DFT results

compound  system  functional  zero-point energy [eV]  lowest harmonic vibrational wavenumber [cm^-1]  largest harmonic wavenumber [cm^-1]
gaseous IrCl(CO)3  name: tricarbonylchloroiridium  ωB97X-D3(BJ)  0.732  44  2280